GLLB-SC predicts that O2Ti [#137] (remark: doubtful) has a hole eff. mass (directional harmonic avg.) of 2.235 m_0. In experiments on O2Ti (anatase, I41/amd), the hole mass is 0.8 m_e.